{"formula": "Si(100)-(2×1), with one H on each dimer atom", "case": "band of the antisymmetric Si-Cl stretch of Cl bonded to Si (2 modes per cell) at the reacting site after the step Si-H* + SiCl4 → Si-SiCl3* + HCl, 1.2 nm² cell", "xc": "rev-vdW-DF2", "remark": "the product may have lower forms", "ω_harm (intensity-weighted mean) [1/cm]": 544}
{"formula": "α-cristobalite SiO₂(101) with a single-silanol density of 4.9 nm⁻²", "case": "loss peak (mostly the O-H stretch of OH bonded to Hf; the higher in wavenumber of 2 such) in the infrared difference spectrum (after less before, reacting groups only, field normal to the surface, 20 cm-1 line width) of the step Hf-O-H* + SiCl4 → Hf-O-SiCl3* + HCl (earlier: HfCl4 binds at O-H and loses Cl as HCl, then H2O replaces the grafted group's Cl with OH, releasing HCl (three times)), cell area 1.6 nm²", "xc": "r2SCAN+rVV10", "remark": "such values missed their lab check in r2SCAN+rVV10; the product may have lower forms", "harmonic frequency ω [1/cm]": 3928}